| Formula | System | Functional | Remark | on-site IFC of Ru (isotropic) [eV/Å²] |
|---|---|---|---|---|
| GaP | Ru_Ga center, charge state +1 | HSE06 | from a small supercell, whose images affect the defect strongly | 19.0 |